## TaMn2B4 [Immm], (110) surface
r²SCAN results
surface energy γ: 2.54 J/m²

## Tb2PdSb4 [P-4m2]
r²SCAN results
remark: 4f moments left out
net spin moment: 0.00 μ_B/atom

## monoclinic Ag2MgSiS4 [Pc]
r²SCAN results
high-frequency relative permittivity: 5.22

## orthorhombic Sc2SeS2 [Immm]
AMSET without the carriers' screening of phonons (r2SCAN's bands fitted to HSE06's, with spin-orbit coupling) results
fraction of hole scattering due to polar phonons in the pure crystal at 600 K: 98 %
ratio of the maximum p-type power factor along the best axis to the worst-axis power factor at the same carrier concentration (AMSET, 600 K): 3.5
(S²σ)_max for hole doping along the highest-PF axis (AMSET, T = 600 K): 14.9 μW/(cm K²)
AMSET-predicted p-type electrical conductivity at a carrier density of 10¹⁹ cm⁻³ and T = 600 K: 27 S/cm
hole mobility at p = 10¹⁹ cm⁻³ and 600 K (AMSET): 17 cm2/V·s